Calculated properties

HSE predicts that Ca2 Cr1 Nb1 O6 in Fm-3m has a sizes of the largest moments within atomic spheres (Cr) of 2.35 μB.
r²SCAN predicts that Y3Mg2Cu3 in P63/mcm has a field gradient Vzz (Y) of -3.13 ×10²¹ V/m², a field gradient's asymmetry (Y) of 0.16, a field gradient Vzz (Mg) of 0.22 ×10²¹ V/m², a field gradient's asymmetry (Mg) of 0.00, a quadrupole coupling size (Mg) of 1.08 MHz and a highest NQR line (Mg) of 0.323 MHz.
r²SCAN predicts that Al1 Li2 Pt1 in F-43m has a unscreened plasma energy of free electrons of 7.56 eV, a lowest plasmon of 7.74 eV, a plasmonic quality −ε1/ε2 at 633 nm of 2.5, a sunlight absorbed by an opaque piece of 20 %, a daylight through a 10 nm film of 42 % and a mean interband ε2 from 800 to 2500 nm of 24.
r²SCAN predicts that Ag1 O6 W1 Zn2 in C2/m has a calculated band gap of 0.64 eV.
r²SCAN+SOC gives F6 In2 Zr1 in P-3m1 a valence spin splitting of 0.00 meV, a valence spin splitting coefficient α of 0.00 eV Å, a conduction spin splitting of 0.00 meV and a conduction spin splitting coefficient α of 0.00 eV Å.
r²SCAN gives Al4 Au3 Mg1 Y2 in P-4m2 a states at the Fermi level of 0.42 per eV per atom.
r²SCAN predicts that Bi1 Br1 Cs1 F3 in C2/m has a distance to the next valence band of 0.04 eV.
r²SCAN gives Au6 In1 Pd1 in Amm2 a unscreened plasma energy of free electrons of 6.79 eV, a least unscreened plasma energy over polarisations of 5.93 eV, a plasmonic quality −ε1/ε2 at 633 nm of 1.1, a sunlight absorbed by an opaque piece of 27 %, a daylight through a 10 nm film of 35 % and a width of hyperbolic range of 0.00 eV.